We ran r²SCAN on Y2Pt3AuAl4 in P-4m2 and found that its shear modulus is 30.2 GPa, its Young's modulus is 84.2 GPa, its Poisson ratio is 0.39, its density is 9.53 g/cm³, its hydrostatic bulk modulus is 130 GPa and its universal anisotropy index is 0.47.
We ran r²SCAN on ErMo4Na5O16 in I41/a, No. 88 and found that its shear modulus is 24.6 GPa, its Young's modulus is 64.6 GPa, its Poisson ratio is 0.31, its density is 4.22 g/cm³, its hydrostatic bulk modulus is 57.4 GPa and its universal anisotropy index is 0.22.
When CaMgIn3 in I-4m2 is calculated with r²SCAN, the shear modulus is 25.5 GPa, the Young's modulus is 64.1 GPa, the Poisson ratio is 0.26, the density is 5.08 g/cm³, the hydrostatic bulk modulus is 43.8 GPa and the universal anisotropy index is 0.25.
We ran r²SCAN+rVV10 on Cl2IrP in P3m1, No. 156 and found that its shear modulus is 21.0 GPa, its Young's modulus is 54.5 GPa, its Poisson ratio is 0.30, its density is 6.09 g/cm³, its hydrostatic bulk modulus is 37.1 GPa and its universal anisotropy index is 5.9.